DFT results

| crystal | symmetry | functional | remark | energy of mixing from BaSiS3 and BaSnS3 in the C2/m structure [meV/atom] |
|---|---|---|---|---|
| Ba₂SnSiS₆ | C2, monoclinic | DFT (PBEsol) | doubtful: the cell and its end members may not have kept one structure | 19.33 |